| crystal | space group | system | theory | result |
|---|---|---|---|---|
| Pd | Fm-3m | - | PBE+SOC | N(E) within ~0.2 eV of E_F 2.063 states/eV per atom; Fermi velocity averaged over the Fermi surface 2.882 10⁵ m/s |
| V3Mn3Sn2 | No. 6 | +2% axial strain along [010] at fixed cross-section | DFT (LDA) | N(E) within ~0.2 eV of E_F 0.987 states/eV per atom; DOS spin polarization near E_F 8.55 %; largest local spin magnetic moment μ_spin 1.454 Bohr magnetons |
| B1 LuN | - | under biaxial strain of +0.8% in the (001) plane | DFT (LDA) | N(E) within ~0.2 eV of E_F 0.048 states/eV per atom; strain energy 2.034 meV atom⁻¹; average of the two in-plane principal stresses (tension taken as positive) 3.702 GPa |
| MgPbBi2 | No. 123 | - | PW91 | N(E) within ~0.2 eV of E_F 0.496 states/eV per atom; Fermi velocity averaged over the Fermi surface 9.424 10⁵ m/s |